Relaxed structures from a DFT study of Ti on Ge's site at the 90° Shockley partial in Ge (Fd-3m)

They can include metastable forms and reference structures, such as a clean host or a free molecule. Learned potentials proposed many of the starting structures, and made any amorphous part.

The defect in the dipole's cell (Ge575Ti, charge +2), relaxed in r2SCAN:
576
Lattice="19.6782 -19.7375 0.0104 21.9969 19.7375 -0.0297 0 0 16.0607" pbc="T T T"
Ge 20.49 -16.853 0.009
Ge 22.776 -16.018 0.012
Ge 15.707 -13.585 0.007
Ge 22.685 -13.555 0.009
Ge 18.029 -12.75 0.01
Ge 24.967 -12.691 0.006
Ge 11.002 -10.303 0.017
Ge 18.009 -10.278 0.009
Ge 24.946 -10.243 0.004
Ge 20.333 -9.456 0.007
Ge 20.375 -6.989 0.01
Ge 27.278 -6.98 -0.002
Ge 15.73 -6.165 0.003
Ge 22.701 -6.163 0.005
Ge 29.587 -6.183 0.017
Ge 8.617 -6.143 0.009
Ge 8.532 -3.667 -0.001
Ge 15.839 -3.693 0.007
Ge 22.82 -3.699 0.009
Ge 29.643 -3.735 0.038
Ge 3.831 -2.876 0.017
Ge 18.212 -2.884 0.006
Ge 25.153 -2.872 0
Ge 31.914 -2.836 0.044
Ge 18.535 -0.429 0.015
Ge 1.12 0.414 0.019
Ge 20.871 0.413 -0.002
Ge 28.178 2.834 -0.004
Ge 35.464 2.787 -0.014
Ge 7.668 2.919 -0.003
Ge 21.157 2.87 0.008
Ge 14.358 3.016 0.019
Ge 30.586 3.593 0.033
Ge 23.501 3.702 0.008
Ge 37.778 3.681 -0.017
Ge 16.661 3.758 0.006
Ge 30.635 6.095 0.025
Ge 16.723 6.196 0.006
Ge 23.614 6.166 0.005
Ge 32.984 6.925 -0.008
Ge 19.028 7 0
Ge 25.952 6.979 0.009
Ge 25.986 9.45 0.001
Ge 12.156 9.459 -0.016
Ge 19.052 9.451 -0.002
Ge 14.459 10.249 0.017
Ge 21.355 10.279 -0.008
Ge 28.318 10.264 0.009
Ge 14.432 12.682 0.041
Ge 21.319 12.741 -0.015
Ge 28.294 12.743 -0.006
Ge 23.624 13.564 -0.014
Ge 23.522 16.028 -0.02
Ge 3.486 -0.411 0.078
Ge 7.949 0.45 0.074
Ge 13.929 0.638 0.28
Ge 32.658 -0.506 0.839
Ge 11.607 0.646 1.309
Ge 34.915 -0.648 1.809
Ge 11.04 2.998 1.844
Ge 12.2 -6.086 1.944
Ge 12.238 -3.581 1.878
Ge 39.328 0.412 1.941
Ge 8.713 7.071 1.938
Ge 17.017 -16.858 2.006
Ge 19.319 -16.022 2.016
Ge 19.217 -13.56 2.014
Ge 26.118 -13.522 1.999
Ge 14.491 -12.802 2.016
Ge 21.523 -12.736 2.013
Ge 14.495 -10.303 2.009
Ge 21.494 -10.273 2.012
Ge 28.376 -10.242 1.982
Ge 16.833 -9.468 2.018
Ge 30.692 -9.489 2
Ge 9.838 -9.437 2.026
Ge 23.799 -9.44 2.012
Ge 30.689 -7.068 2.006
Ge 16.875 -6.986 2.023
Ge 23.835 -6.984 2.014
Ge 9.846 -6.927 2.013
Ge 19.22 -6.173 2.018
Ge 26.145 -6.166 2.006
Ge 5.036 -3.685 2.03
Ge 19.336 -3.703 2.026
Ge 26.246 -3.71 2.013
Ge 35.242 -3.048 2.004
Ge 21.686 -2.876 2.015
Ge 28.556 -2.905 2.046
Ge 7.36 -2.826 2.042
Ge 14.683 -2.82 1.992
Ge 21.966 -0.417 2.013
Ge 28.807 -0.441 2.006
Ge 17.499 0.415 2.046
Ge 24.328 0.416 1.981
Ge 4.256 2.891 2.012
Ge 17.721 2.874 2.018
Ge 24.649 2.871 2.015
Ge 34.148 3.519 1.996
Ge 20.041 3.698 2.016
Ge 27.034 3.664 2.02
Ge 6.505 3.77 1.98
Ge 13.271 3.894 2
Ge 34.147 6.044 1.994
Ge 27.121 6.143 2.014
Ge 20.15 6.159 2.01
Ge 13.297 6.3 2.011
Ge 29.481 6.932 2.045
Ge 15.61 7.027 2.013
Ge 22.468 6.992 2.009
Ge 29.505 9.435 2.017
Ge 15.614 9.456 2.017
Ge 22.505 9.457 2.004
Ge 17.907 10.276 2.001
Ge 24.825 10.282 2.004
Ge 17.867 12.724 1.991
Ge 24.8 12.751 1.998
Ge 20.155 13.556 1.99
Ge 27.12 13.583 2.001
Ge 20.047 16.012 1.974
Ge 22.33 16.849 1.981
Ge 21.988 19.313 1.976
Ge 32.964 -6.23 2.059
Ge 32.938 -3.783 2.077
Ge 15.183 -0.388 2.091
Ge 4.664 0.436 2.083
Ge 31.684 2.766 2.114
Ge 7.078 -0.355 2.196
Ge 31.098 0.346 2.484
Ge 11.744 -0.359 3.613
Ge 11.135 -2.767 3.913
Ge 38.22 -0.434 3.939
Ge 35.844 0.376 3.86
Ge 9.885 3.854 3.864
Ge 9.868 6.279 3.923
Ge 20.494 -16.849 4.024
Ge 22.78 -16.014 4.029
Ge 15.72 -13.578 4.018
Ge 22.678 -13.558 4.021
Ge 18.04 -12.75 4.021
Ge 24.969 -12.73 4.016
Ge 11.005 -10.302 4.028
Ge 18.016 -10.281 4.021
Ge 24.933 -10.281 4.016
Ge 20.337 -9.461 4.019
Ge 27.228 -9.465 3.998
Ge 13.333 -9.43 4.009
Ge 20.377 -6.995 4.022
Ge 27.234 -7.036 4.011
Ge 13.353 -6.926 3.987
Ge 29.544 -6.302 4.009
Ge 22.696 -6.166 4.019
Ge 8.686 -6.054 4.031
Ge 15.715 -6.134 4.028
Ge 29.572 -3.896 4.027
Ge 36.348 -3.794 4.034
Ge 15.795 -3.651 4.039
Ge 22.809 -3.705 4.022
Ge 8.673 -3.532 4.024
Ge 3.804 -2.882 4.025
Ge 18.19 -2.868 4.035
Ge 25.13 -2.881 4.016
Ge 3.461 -0.418 4.027
Ge 25.364 -0.422 4.013
Ge 1.128 0.422 3.996
Ge 27.678 0.386 3.99
Ge 35.483 2.836 3.976
Ge 14.293 2.905 3.985
Ge 21.163 2.872 4.026
Ge 7.616 3.019 4.015
Ge 16.608 3.7 4.019
Ge 23.506 3.702 4.02
Ge 37.804 3.69 3.983
Ge 16.703 6.153 4.016
Ge 23.621 6.172 4.017
Ge 32.993 6.927 4.011
Ge 19.011 6.976 4.013
Ge 25.962 6.99 4.015
Ge 12.159 7.069 4.015
Ge 19.043 9.432 4.005
Ge 12.152 9.489 4.017
Ge 26.003 9.47 4.01
Ge 14.464 10.254 4.019
Ge 21.345 10.268 4.009
Ge 28.34 10.303 4.015
Ge 14.444 12.684 4.032
Ge 21.311 12.73 3.999
Ge 28.34 12.799 4.005
Ge 16.73 13.505 4.017
Ge 23.614 13.556 4
Ge 23.504 16.018 3.989
Ge 18.909 16.844 3.988
Ge 31.801 -2.992 4.14
Ge 18.505 -0.412 4.099
Ge 14.04 0.442 4.072
Ge 20.873 0.414 4.055
Ge 28.162 2.822 4.056
Ge 30.601 3.591 4.15
Ge 30.638 6.093 4.083
Ge 8.041 0.63 4.3
Ge 31.218 -0.662 4.754
Ge 10.354 0.637 5.342
Ge 28.919 -0.642 5.809
Ge 34.932 -0.456 5.933
Ge 39.372 0.415 5.947
Ge 10.917 2.979 5.873
Ge 17.008 -16.86 6.029
Ge 19.312 -16.028 6.034
Ge 19.212 -13.565 6.034
Ge 26.113 -13.51 6.04
Ge 14.548 -12.74 6.027
Ge 21.519 -12.744 6.032
Ge 14.523 -10.262 6.015
Ge 21.485 -10.283 6.031
Ge 28.38 -10.259 6.001
Ge 23.789 -9.459 6.023
Ge 30.683 -9.464 6.033
Ge 9.838 -9.441 6.038
Ge 16.856 -9.448 6.027
Ge 16.891 -6.977 6.026
Ge 23.815 -7.008 6.029
Ge 30.681 -7.043 6.036
Ge 9.847 -6.936 6.035
Ge 19.233 -6.169 6.028
Ge 26.12 -6.206 6.02
Ge 12.196 -6.092 6.012
Ge 26.184 -3.768 6.028
Ge 5.015 -3.701 6.025
Ge 19.35 -3.704 6.033
Ge 12.226 -3.589 5.988
Ge 28.485 -3.023 6.012
Ge 21.697 -2.874 6.032
Ge 35.181 -2.93 6.006
Ge 7.321 -2.818 6.02
Ge 24.333 0.425 6.042
Ge 4.256 2.901 6.028
Ge 17.706 2.869 6.035
Ge 24.637 2.881 6.037
Ge 13.229 3.739 6.001
Ge 20.035 3.692 6.029
Ge 27.005 3.691 6.036
Ge 34.314 3.671 6.024
Ge 6.512 3.79 6.044
Ge 34.226 6.147 6.014
Ge 13.264 6.185 6.008
Ge 20.145 6.158 6.025
Ge 27.11 6.163 6.032
Ge 8.726 7.045 5.958
Ge 15.574 6.978 6.017
Ge 22.466 6.984 6.023
Ge 15.598 9.419 6.018
Ge 22.502 9.451 6.018
Ge 29.497 9.462 6.03
Ge 17.902 10.233 6.014
Ge 24.822 10.272 6.018
Ge 17.881 12.676 6.007
Ge 24.791 12.741 6.009
Ge 20.158 13.55 6.005
Ge 27.11 13.569 6.009
Ge 20.068 16.012 5.996
Ge 22.349 16.851 6.002
Ge 22.046 19.322 5.985
Ge 32.985 -6.279 6.056
Ge 32.965 -3.859 6.081
Ge 14.64 -2.818 6.073
Ge 6.793 -0.381 6.13
Ge 22 -0.419 6.053
Ge 4.483 0.43 6.068
Ge 17.332 0.422 6.112
Ge 31.99 2.811 6.129
Ge 29.46 6.975 6.053
Ge 14.903 -0.35 6.212
Ge 32.663 0.402 6.358
Ge 10.225 -0.391 7.622
Ge 10.856 -2.802 7.918
Ge 27.961 0.352 7.91
Ge 36.044 0.377 7.927
Ge 9.886 3.839 7.914
Ge 20.487 -16.853 8.048
Ge 22.774 -16.02 8.046
Ge 15.724 -13.565 8.042
Ge 22.682 -13.557 8.042
Ge 18.043 -12.739 8.044
Ge 24.965 -12.695 8.039
Ge 11.007 -10.293 8.047
Ge 18.015 -10.269 8.042
Ge 24.942 -10.249 8.035
Ge 13.344 -9.454 8.026
Ge 20.338 -9.452 8.039
Ge 27.245 -9.434 8.009
Ge 13.38 -6.966 8.003
Ge 20.376 -6.985 8.043
Ge 27.27 -6.992 8.026
Ge 15.735 -6.16 8.037
Ge 22.701 -6.162 8.038
Ge 29.58 -6.198 8.043
Ge 8.616 -6.141 8.04
Ge 29.62 -3.754 8.047
Ge 36.342 -3.805 7.981
Ge 8.531 -3.665 8.029
Ge 15.843 -3.689 8.041
Ge 22.816 -3.696 8.046
Ge 18.218 -2.88 8.042
Ge 25.148 -2.873 8.036
Ge 25.539 -0.426 7.992
Ge 38.344 -0.437 7.978
Ge 20.888 0.413 8.05
Ge 28.21 2.822 8.004
Ge 35.516 2.817 8.032
Ge 7.665 2.919 8.027
Ge 21.158 2.87 8.042
Ge 14.356 3.016 8.05
Ge 23.501 3.7 8.043
Ge 37.818 3.703 8.025
Ge 16.658 3.76 8.036
Ge 30.648 6.101 8.039
Ge 16.721 6.199 8.033
Ge 23.612 6.166 8.037
Ge 9.859 6.261 7.968
Ge 32.997 6.939 8.02
Ge 12.159 7.035 8.01
Ge 19.027 6.999 8.032
Ge 25.95 6.979 8.039
Ge 19.052 9.449 8.03
Ge 12.156 9.458 8.015
Ge 25.985 9.451 8.03
Ge 14.469 10.221 8.027
Ge 21.354 10.279 8.024
Ge 28.314 10.274 8.036
Ge 14.455 12.644 8.036
Ge 21.319 12.741 8.018
Ge 28.291 12.75 8.023
Ge 16.732 13.494 7.998
Ge 23.624 13.566 8.019
Ge 23.523 16.03 8.016
Ge 18.91 16.831 7.997
Ge 31.935 -3.011 8.118
Ge 3.832 -2.875 8.052
Ge 3.483 -0.411 8.12
Ge 18.546 -0.427 8.058
Ge 1.115 0.414 8.074
Ge 7.944 0.449 8.103
Ge 30.619 3.598 8.063
Ge 13.927 0.637 8.311
Ge 32.543 -0.67 8.568
Ge 11.603 0.645 9.338
Ge 34.788 -0.648 9.743
Ge 12.237 -3.579 9.909
Ge 11.039 2.998 9.874
Ge 26.116 -13.524 10.031
Ge 14.496 -12.797 10.049
Ge 21.522 -12.736 10.047
Ge 14.498 -10.299 10.042
Ge 21.496 -10.273 10.045
Ge 28.372 -10.248 10.014
Ge 30.685 -9.494 10.034
Ge 23.801 -9.438 10.045
Ge 30.683 -7.074 10.038
Ge 23.839 -6.981 10.045
Ge 9.847 -6.925 10.043
Ge 26.151 -6.163 10.036
Ge 12.201 -6.084 9.976
Ge 26.253 -3.707 10.044
Ge 35.242 -3.037 10.003
Ge 14.682 -2.819 10.023
Ge 24.412 0.407 10.029
Ge 39.318 0.406 10.038
Ge 4.256 2.889 10.046
Ge 17.719 2.879 10.05
Ge 24.666 2.867 10.039
Ge 34.172 3.53 10.031
Ge 20.041 3.7 10.049
Ge 27.051 3.651 10.034
Ge 6.504 3.768 10.013
Ge 13.27 3.894 10.03
Ge 27.128 6.136 10.035
Ge 34.154 6.053 10.023
Ge 20.148 6.16 10.042
Ge 13.296 6.3 10.042
Ge 15.609 7.025 10.042
Ge 22.466 6.992 10.041
Ge 8.711 7.066 9.971
Ge 29.504 9.444 10.037
Ge 15.614 9.453 10.046
Ge 22.504 9.458 10.036
Ge 17.906 10.273 10.034
Ge 24.824 10.281 10.035
Ge 17.867 12.72 10.029
Ge 24.799 12.751 10.03
Ge 20.155 13.554 10.026
Ge 27.12 13.583 10.034
Ge 20.048 16.009 10.016
Ge 22.329 16.847 10.021
Ge 21.983 19.31 10.043
Ge 17.017 -16.863 10.059
Ge 19.318 -16.024 10.057
Ge 19.216 -13.561 10.051
Ge 16.836 -9.465 10.051
Ge 9.839 -9.434 10.056
Ge 16.879 -6.983 10.057
Ge 32.996 -6.358 10.074
Ge 19.225 -6.17 10.053
Ge 33.012 -3.959 10.063
Ge 5.035 -3.685 10.065
Ge 19.343 -3.699 10.063
Ge 21.696 -2.872 10.055
Ge 28.57 -2.906 10.065
Ge 7.359 -2.826 10.075
Ge 28.854 -0.451 10.05
Ge 15.182 -0.386 10.122
Ge 22.02 -0.416 10.057
Ge 4.666 0.435 10.12
Ge 17.497 0.42 10.079
Ge 31.717 2.79 10.135
Ge 29.481 6.946 10.054
Ge 7.08 -0.355 10.229
Ge 31.185 0.359 10.244
Ge 11.742 -0.359 11.642
Ge 11.134 -2.767 11.943
Ge 35.617 0.285 11.945
Ge 9.886 3.852 11.895
Ge 24.972 -12.723 12.049
Ge 24.94 -10.272 12.048
Ge 27.236 -9.453 12.03
Ge 13.331 -9.432 12.04
Ge 27.25 -7.017 12.043
Ge 13.352 -6.927 12.018
Ge 29.56 -6.268 12.047
Ge 38.089 -0.449 11.987
Ge 1.137 0.422 12.042
Ge 35.433 2.776 12.029
Ge 14.292 2.906 12.015
Ge 7.617 3.018 12.046
Ge 23.516 3.699 12.044
Ge 37.762 3.658 12.024
Ge 23.625 6.169 12.044
Ge 9.867 6.276 11.955
Ge 32.99 6.925 12.039
Ge 19.009 6.977 12.045
Ge 25.967 6.985 12.039
Ge 12.157 7.067 12.046
Ge 19.04 9.433 12.039
Ge 12.15 9.486 12.05
Ge 26.005 9.465 12.037
Ge 21.343 10.267 12.042
Ge 28.342 10.298 12.044
Ge 21.309 12.73 12.034
Ge 28.341 12.795 12.035
Ge 16.719 13.515 12.045
Ge 23.613 13.553 12.034
Ge 23.502 16.014 12.026
Ge 18.891 16.845 12.02
Ge 20.498 -16.85 12.062
Ge 22.782 -16.011 12.063
Ge 15.699 -13.603 12.054
Ge 22.681 -13.554 12.055
Ge 18.024 -12.763 12.055
Ge 11.005 -10.304 12.058
Ge 18.011 -10.29 12.054
Ge 20.335 -9.463 12.052
Ge 20.383 -6.995 12.054
Ge 22.707 -6.16 12.052
Ge 8.686 -6.056 12.062
Ge 15.714 -6.134 12.06
Ge 29.595 -3.844 12.065
Ge 36.324 -3.779 12.058
Ge 15.794 -3.651 12.07
Ge 22.832 -3.697 12.058
Ge 8.674 -3.534 12.055
Ge 31.905 -3.137 12.068
Ge 3.802 -2.886 12.06
Ge 18.189 -2.866 12.066
Ge 25.162 -2.867 12.055
Ge 3.466 -0.421 12.066
Ge 18.511 -0.411 12.126
Ge 25.486 -0.416 12.074
Ge 14.037 0.443 12.1
Ge 20.884 0.413 12.078
Ge 27.854 0.383 12.111
Ge 28.178 2.841 12.08
Ge 21.17 2.871 12.053
Ge 16.605 3.706 12.052
Ge 30.632 6.117 12.085
Ge 16.699 6.161 12.051
Ge 14.468 10.232 12.062
Ge 14.451 12.653 12.087
Ge 30.58 3.632 12.153
Ge 31.814 -0.734 12.344
Ge 8.047 0.629 12.331
Ge 10.358 0.637 13.374
Ge 10.919 2.979 13.904
Ge 14.505 -10.29 14.045
Ge 28.379 -10.26 14.033
Ge 12.194 -6.094 14.042
Ge 12.224 -3.591 14.018
Ge 35.157 -2.908 14.033
Ge 29.197 -0.521 13.996
Ge 34.454 -0.51 14.009
Ge 39.323 0.4 13.957
Ge 13.23 3.739 14.032
Ge 34.178 6.084 14.045
Ge 13.265 6.185 14.039
Ge 8.726 7.044 13.989
Ge 22.504 9.449 14.047
Ge 17.897 10.24 14.047
Ge 24.825 10.267 14.046
Ge 17.87 12.685 14.037
Ge 24.794 12.737 14.039
Ge 20.15 13.552 14.038
Ge 27.112 13.564 14.041
Ge 20.05 16.013 14.028
Ge 22.335 16.849 14.032
Ge 22.017 19.317 14.007
Ge 16.992 -16.871 14.058
Ge 19.3 -16.033 14.064
Ge 19.209 -13.568 14.064
Ge 26.115 -13.51 14.07
Ge 14.508 -12.78 14.057
Ge 21.518 -12.74 14.062
Ge 21.493 -10.275 14.062
Ge 16.841 -9.465 14.057
Ge 30.678 -9.467 14.064
Ge 9.837 -9.445 14.068
Ge 23.8 -9.442 14.054
Ge 16.885 -6.989 14.055
Ge 23.841 -6.984 14.06
Ge 30.672 -7.046 14.073
Ge 9.846 -6.939 14.065
Ge 32.972 -6.292 14.102
Ge 19.229 -6.175 14.057
Ge 26.153 -6.162 14.052
Ge 32.964 -3.877 14.13
Ge 5.018 -3.707 14.057
Ge 19.35 -3.709 14.06
Ge 26.261 -3.711 14.058
Ge 21.699 -2.875 14.06
Ge 28.578 -2.911 14.069
Ge 7.323 -2.821 14.05
Ge 14.637 -2.819 14.102
Ge 22.008 -0.42 14.072
Ge 4.497 0.431 14.097
Ge 17.326 0.423 14.133
Ge 24.348 0.422 14.059
Ge 31.828 2.702 14.109
Ge 4.261 2.901 14.059
Ge 17.707 2.87 14.063
Ge 24.641 2.879 14.063
Ge 34.198 3.584 14.054
Ge 20.038 3.692 14.055
Ge 27.007 3.694 14.066
Ge 6.515 3.791 14.074
Ge 20.147 6.158 14.054
Ge 27.11 6.163 14.06
Ge 15.573 6.983 14.059
Ge 22.47 6.982 14.051
Ge 29.463 6.965 14.082
Ge 15.595 9.424 14.07
Ge 29.498 9.454 14.061
Ge 6.801 -0.383 14.16
Ge 14.899 -0.35 14.239
Ti 31.798 0.162 14.617
Ge 10.228 -0.391 15.654
Ge 10.857 -2.804 15.949
Ge 35.901 0.336 15.869
Ge 9.888 3.84 15.945
Ge 27.249 -9.425 16.039
Ge 13.377 -6.972 16.032
Ge 36.315 -3.794 16.014
Ge 25.493 -0.424 16.037
Ge 38.254 -0.435 15.968
Ge 27.892 0.37 15.969
Ge 9.861 6.263 15.998
Ge 12.161 7.036 16.04
Ge 16.718 13.506 16.029
Ge 18.887 16.839 16.027
Ge 13.338 -9.462 16.055
